DFT results

Formula & System & Theory & Remark & Result \\
\hline
Be-Hf co-doped wurtzite AlN with 12.5% Be and 12.5% Hf on the cation sites & fully relaxed, single Al36Be6Hf6N48 SQS, single domain & HSE06 & not checked against measurements & piezoelectric tensor element e33 2.15 C/m2; piezoelectric tensor element e31 -0.77 C/m2; piezoelectric tensor element e15 -0.20 C/m2; e31,eff of a substrate-clamped thin film -1.75 C/m2 \\
Hf0.5Zr0.5O2:Ti (Pca2₁, Ti on 6.25% of cation sites) & (001)-oriented film at +1% epitaxial strain, biaxial, one Hf15Zr15Ti2O64 special quasirandom structure, uniform switching through the t-phase & r²SCAN & not checked against measurements; the tetragonal structure is distorted & relative energy of the reversed state (initial state = 0, dopants not redistributed) 3.0 meV per formula unit; Ps = ΔP/2 along the c axis 45.1 μC/cm² \\